amorphous InGaZnO4 (cooled at 270 K/ps), O atom (bonded to 1 In, 1 Ga and 2 Zn at 1.89 to 2.22 Å), defect-free, quenched sample 6; LAK on r2SCAN geometries (remark: such values missed their lab check; a learned potential made the glass); ¹⁷O QCC (C_Q): 3.02 MHz